The Ga-Al pair (Ga<sub>Mg</sub>–Al<sub>Mg</sub>) in rock salt magnesium monoxide (most stable geometry for each charge state) was studied in DFT-HSE06 (remark: the pair may not be bound; not checked against measurements), where its trap level E<sub>t</sub> − E<sub>v</sub> (+2/0) equals 5.32 eV, its rate of change with pressure of E<sub>T</sub> − E<sub>V</sub> for the (+2/0) level equals 39 meV/GPa and its pressure coefficient of the energy separation from the (+2/0) level up to the CBM equals 26 meV/GPa.
Hg at the Si position in alpha-quartz silicon(IV) oxide (charge -1, spin 1/2, about C2 symmetry, nucleus: Si with 4 O at 1.60 to 1.62 Å, 6.23 Å from the atom with the most spin, mean of 2 alike) was studied in r2SCAN on HSE06 geometries (remark: the isotropic part lacks core polarization), where its isotropic hyperfine interaction with the ²⁹Si nucleus equals -2.07 MHz and its anisotropic part b of the silicon-29 hyperfine interaction (where A∥ = a + 2b) equals -0.32 MHz.
Within r2SCAN + Landauer transport, Mg_Al at the Σ11 (113)[1-10] STGB in L1₂ Al<sub>3</sub>Sc (solute coverage of 0.9 nm⁻²) (remark: this method missed its lab check on pure metals' clean boundaries; may not be converged) is found to have a solute-induced increase in specific grain boundary resistance of -0.020 fΩ m², a specific resistance of 1.71 fΩ m², a mean reflection coefficient for electrons of 49.5 % and a specific Landauer conductance (per unit area) of 0.2890 ×10¹⁵ S/m².
The Zn-Sn pair (Zn<sub>Ga</sub>–Sn<sub>Ga</sub>) in β-gallium sesquioxide (charge 0, on the Ga site with 6 O at 1.94 to 2.07 Å, atom: Zn with 6 O at 1.99 to 2.27 Å, part of the defect) was studied in HSE06 ΔSCF on r2SCAN geometries (remark: such values missed their lab check, which had only other elements), where its Zn 2p core-level binding energy shift relative to substitutional Zn on the Ga site in charge state -1 equals 0.47 eV.